Simulation summary

tetragonal V3B2(110)/tetragonal HfO2(100)
functional: r2SCAN+rVV10
shortest distance across: 1.92 Å
interface dipole: 2.52 eV

GaN/a-Sc0.9Al0.1O1.5 interface
functional: r2SCAN with hybrid band edges
remark: a learned potential made the glass; this method failed a lab check: barrier for electrons
electron barrier: 1.867 eV

Hf5Si3 on Si(001), with segregated Sn
functional: r2SCAN meta-GGA
interface energy: 0.94 J/m²

perovskite YScO3(110)/tetragonal MoO2(100)
functional: r2SCAN+rVV10
remark: an idealized interface; this method failed its lab check
inverse interface capacitance with frozen ions: 2.8 m²/F
added equivalent oxide thickness with frozen ions: 1.0 Å

orthorhombic Pd3Te2(010)/SiO2(001) (I-42d) interface
functional: r2SCAN+rVV10 with HSE06 band edges
remark: this method failed a lab check: a barrier's change between two metals on one substrate
electron barrier: 3.83 eV
hole barrier: 4.00 eV

tetragonal InBi(001)/tetragonal Ti5Se4(110)
functional: r2SCAN+rVV10
work of separation: 0.57 J/m²
shortest distance across: 2.90 Å
contact potential: 0.87 eV

Nb(110) coating on M′-fergusonite-structured YTaO4(010)
functional: r2SCAN+rVV10
remark: this method failed a lab check: a work of adhesion's change between two substrates
work of separation: 1.62 J/m²
work of adhesion (at most twice the metal's surface energy): 1.62 J/m²
contact angle: 110 degrees

InAlP (In fraction 0.8125)/InGaP (In fraction 0.6875) heterostructure, (110) orientation, at the in-plane lattice constant of In0.8125Al0.1875P
functional: HSE06 + SOC
electron barrier from the first layer into the second: -0.207 eV
hole barrier from the first layer into the second: -0.145 eV
theoretical first layer's gap: 1.822 eV
theoretical second layer's gap: 1.470 eV

tetragonal LaOF(100)/cubic FeCo(110)
functional: r2SCAN+rVV10
remark: an idealized interface; this method failed its lab check
inverse interface capacitance with relaxed ions: 0.2 m²/F
added equivalent oxide thickness with relaxed ions: 0.1 Å

cubic BaMoO3(100)/cubic InAs(100)
functional: r2SCAN+rVV10
shortest distance across: 2.50 Å
interface dipole: -1.27 eV

Pt2Sn3 on CdS(0001)
functional: r2SCAN meta-GGA
interface energy: 0.31 J/m²

InGaAs2/a-Zn0.6Zr0.4O0.85N0.37 interface
functional: r2SCAN with hybrid band edges
remark: a learned potential made the glass; this method failed its lab check
electron barrier: 1.586 eV
hole barrier: 1.257 eV

Ga(010) coating on B-type pentoxide-structured Nb2O5(111)
functional: r2SCAN+rVV10
spacing: 1.64 Å

F-43m ScPdSb(100) on P42/ncm AuBr(001)
functional: r2SCAN+rVV10 with HSE06 band edges
valence offset (film less substrate): 1.90 eV
conduction offset (film less substrate): -0.20 eV

Si in place of Al, Ga or In at the interface of In0.5Al0.5P on In0.5Ga0.5P(001), 1.55×10¹⁴ per cm²
functional: HSE06 hybrid DFT
energy relative to the main interface site (in place of In, in the interior of In0.5Ga0.5P): -0.01 eV
energy relative to the main interface site (in place of In, in the fourth atomic layer of In0.5Ga0.5P): 0.00 eV
energy relative to the main interface site (in place of In, in the second atomic layer of In0.5Ga0.5P): -0.01 eV
energy relative to the main interface site (in place of In, in the interior of In0.5Al0.5P): 0.15 eV

cubic GaSb(100)/tetragonal SnO(001) interface
functional: r2SCAN+rVV10 with HSE06 band edges
valence offset (film less substrate): 0.53 eV
conduction offset (film less substrate): 0.90 eV

BiRu gate on a-HfO2
functional: r2SCAN with HSE06 band edges
remark: a learned potential made the glass; doubtful
hole barrier: 3.471 eV

cubic ZrO2(111)/rhombohedral Ba2BiSbO6(0001) interface
functional: r2SCAN+rVV10 with HSE06 band edges
valence offset (film less substrate): -4.07 eV
conduction offset (film less substrate): -1.78 eV

tetragonal Cr5B3(001)/tetragonal ZrO2(100)
functional: r2SCAN+rVV10
remark: this method failed a lab check: work of separation
work of separation: 2.61 J/m²

cubic LaRu2(110)/cubic TiN(100)
functional: r2SCAN+rVV10
work of separation: 2.82 J/m²
shortest distance across: 1.99 Å
contact potential: 0.88 eV

NiSb on GaN(0001)
functional: r2SCAN with HSE06 band edges
remark: this method failed its lab check
electron barrier: 1.07 eV
hole barrier: 2.09 eV

TaCr2 on β-Ga2O3(001)
functional: r2SCAN meta-GGA
interface energy: 0.58 J/m²

WSeS on PtSe2
functional: r2SCAN+rVV10 with HSE06 band edges
electron barrier from the lower sheet into the upper: 0.111 eV

β-(Al0.75Ga0.25)2O3/β-Ga2O3 heterostructure, (−201) orientation, at the in-plane lattice constant of β-Al0.75Ga1.25O3
functional: a dielectric-dependent hybrid + SOC
remark: this method failed a lab check: barrier for holes
hole barrier from the first layer into the second: -0.398 eV